When Si-terminated hexagonal MoSi2(10-11) with adsorbed MoOI3 is calculated with r2SCAN+rVV10//rev-vdW-DF2 (remark: the same calculation in rev-vdW-DF2 missed its lab check on binding energies; the surface itself rearranges), the ΔG of adsorption at 200 °C and a pressure of 10 Pa, harmonic adsorbate model is -2.31 eV, the ΔG of adsorption at 300 °C and a pressure of 10 Pa, harmonic adsorbate model is -1.99 eV and the ΔG of adsorption at 400 °C and a pressure of 10 Pa, harmonic adsorbate model is -1.68 eV.